## Li3InBi2 (space group P-3m1)
r²SCAN+rVV10 results
calculated band gap: 0.00 eV

## Mg₁₆Te₁₅ (space group I4̄3m), no spin
r²SCAN+rVV10 results
volume: 33.0 Å³/atom